DFT results

LDA on r2SCAN+rVV10 geometries predicts that a free-standing (110) film of 8 cation layers cut from polar orthorhombic (Pca21) Hf0.5Zr0.5O2 (polar axis c, Hf and Zr in alternate planes, with 1 NH3 taken up on each face per 37 Å² cell) (remark: not checked against measurements) has a surface energy σ (mean of both faces, relative to the crystal and free NH3 at 0 K) of 1.0 J/m^2, an E_form from bulk monoclinic P21/c and free molecular NH3 at 0 K of 344.3 meV per cation, an energy of the parent bulk crystal relative to the bulk monoclinic (P21/c) phase of 43.9 meV per cation and a ΔE per adsorbed NH3 with respect to the clean film (negative when adsorption is favored) of -1.696 eV.